Computed values

We ran scalar-relativistic r2SCAN on a pair of neutral Mn and Fe atoms in vacuum (lowest electronic state found, interaction energy divided by the bare nuclear Coulomb repulsion) (remark: not checked against measurements) and found that its screening function at r = 0.5 Å is 0.0582, its screening function at r = 0.6 Å is 0.0351, its screening function at r = 0.7 Å is 0.0220, its screening function at r = 0.8 Å is 0.0142, its screening function at r = 0.9 Å is 0.00917 and its screening function at r = 1 Å is 0.00579.
We ran RPBE on Cu self-diffusion along the Σ27 (115)[1-10] symmetric tilt grain boundary in fcc Cu (remark: the same calculation in r2SCAN missed its lab check; may depend on the cell's width) and found that its activation energy in the easiest direction minus the bulk value is -0.64 eV.
We ran scalar-relativistic r2SCAN on an isolated pair of neutral Mg and Rb atoms (lowest electronic state found) and found that its E(HOMO) at a distance of 0.5 Å is -2.48 eV, its E(HOMO) at a distance of 0.6 Å is -2.76 eV, its E(HOMO) at a distance of 0.7 Å is -2.39 eV, its E(HOMO) at a distance of 0.8 Å is -3.51 eV, its E(HOMO) at a distance of 0.9 Å is -2.92 eV and its E(HOMO) at a distance of 1 Å is -2.41 eV.
We ran ωB97M-V//ωB97X-D3(BJ) on the gas-phase dissociative ionization e⁻ + La(iPr-fmd)2 → La(iPr-fmd)⁺ (rearranged) + iPr-fmd + 2 e⁻ (iPr-fmd: N,N'-diisopropylformamidinato) (remark: not checked against measurements) and found that its thermodynamic threshold energy at 0 K is 9.27 eV.
When a pair of neutral Na and Re atoms in vacuum (lowest state found, E(AB) − E(A) − E(B)) is calculated with scalar-relativistic LDA (remark: not checked against measurements; lacks spin-orbit coupling, which matters here), the potential energy of interaction with the atoms 2.6 Å apart is -0.696 eV.
When an isolated Rh adatom at an Ge-alloyed B-type step edge on Rh(111) (Ge in alternate edge sites) is calculated with transition-state theory on RPBE with PBEsol's prefactor (remark: the same calculation in r2SCAN+rVV10 missed its lab check on barriers; the adatom is metastable, as it's lower once it enters or rearranges the surface; the added element's arrangement is assumed), the terrace hopping rate per path at 25 °C is 2.6e+09 s⁻¹, the terrace hopping rate per path at 100 °C is 1e+10 s⁻¹ and the terrace hopping rate per path at 250 °C is 4.6e+10 s⁻¹.
We ran PBEsol ΔSCF on r2SCAN+rVV10 geometries on a C atom (bonded to H and 2 O) of intact adsorbed HCOOH on Ru(0001) (clean surface) (coverage = 0.99/nm2) (remark: not checked against measurements; at best metastable, as a reacted form is lower) and found that its C 1s binding energy shift vs. gaseous HCOOH (reference C bonded to H and 2 O) after adding the work function of the surface without the adsorbate is -3.13 eV.
We ran r²SCAN on Al substituting for Si at the (113) twin boundary in C54 TiSi2 (one solute atom per 0.72 nm², with a the shortest axis and c the longest) (remark: not checked against measurements) and found that its E_seg,min (from a substitutional site in bulk TiSi₂, negative if bound) is -0.69 eV.
When Si at the Σ11 [11̄0] symmetric tilt grain boundary with (113) boundary plane in fcc Ir (number of solute atoms per unit GB area = 1.17 nm⁻²) is calculated with RPBE (remark: the same calculation in r2SCAN missed its lab check), the segregation energy at the most stable site, relative to the most stable site in bulk Ir (negative = bound) is -0.52 eV.
We ran r²SCAN on barium-doped ZrO₂ in the polar Pca2_1 phase, Ba on 3.12% of cation sites with compensating V_O on 1.56% of O sites ((111) thin film, in-plane biaxial strain -2%, one Zr₃₁BaO₆₃ quasirandom supercell, homogeneous ferroelectric switching along the Pbcm path in which O²⁻ penetrates the cation planes) (remark: the same calculation in r2SCAN+rVV10 missed its lab check; real films switch at far lower fields) and found that its intrinsic coercive field from the maximum slope of the switching path, forward is 14.1 MV/cm and its backward-switching intrinsic E_c, from the steepest gradient of the energy–polarization path is 16.1 MV/cm.
When Ni_4 on the (101) surface of α-cristobalite SiO₂ bearing 4.9 F atoms per nm² (most stable structure located, not reacted with the substrate) is calculated with rev-vdW-DF2 (remark: the same calculation in r2SCAN+rVV10 missed its lab check; rests on an intact structure that is metastable against reacting with the surface), the fragmentation energy into adsorbed clusters of 2 and 2 atoms is 3.55 eV.
When butylphosphonic acid adsorbed on OH-terminated a-WO₃ (4.1 OH/nm²) as a model for tungsten native oxide (A = 1.46 nm² per cell) is calculated with rev-vdW-DF2//r2SCAN+rVV10 (remark: not checked against measurements; one patch of a glass that a learned potential made), the molecular adsorption energy, E(surface + molecule) − E(surface) − E(molecule) is -1.57 eV.
When a free-standing graphene sheet with one Se atom on it and a V_6 pore (one missing hexagon) whose 6 edge atoms are replaced by N (at its deepest site) is calculated with r2SCAN+rVV10 (remark: the spin state depends on the k-mesh), the net spin moment is 0.98 μ_B.
When SiICH₃(ads) → CH₃(ads) + SiI(ads) on NbSi₂(101̄2) with Si termination is calculated with harmonic transition-state theory on RPBE//rev-vdW-DF2 (remark: a pose with a barely broken bond is lower; the surface itself rearranges), the log10 of the reverse rate coefficient in s⁻¹ per surface site at 300 °C, for unit coverages of the reacting species is -1.0.
We ran ωB97X-D3(BJ) on gaseous GeH3(OMe)⁻ (doublet, anion of: methoxygermane) (remark: the ion is at best metastable) and found that its zero-point vibrational energy is 1.642 eV.
We ran HSE06 ΔSCF on r2SCAN+rVV10 geometries on a Hf atom (in C4H12HfN2; bonded to 2 N, and to 3 O of the surface) of the adsorbed product of the step Hf(NMe2)3* → Hf(NMe2)2* + NMe2* (earlier: Hf(NMe2)4 dissociates at its bond to NMe2) on adsorbate-free wurtzite-type ZnO(101̄0) (coverage = 0.75/nm2) (remark: not checked against measurements; the product may have lower forms; less sure for a transition metal in a compound) and found that its BE(Hf 4f7/2) − BE(Hf 4f7/2, Hf bonded to 4 N in gaseous Hf(NMe2)4) is 1.39 eV.